Holes in BeSnSb2 (I-42d) was studied in HSE06 + spin-orbit coupling, where its absolute Seebeck coefficient S(T = 900 K) at doping level N = 1e+18 cm⁻³ equals 58 μV/K, its absolute Seebeck coefficient S(T = 900 K) at doping level N = 1e+19 cm⁻³ equals 260 μV/K and its absolute Seebeck coefficient S(T = 900 K) at doping level N = 1e+20 cm⁻³ equals 173 μV/K.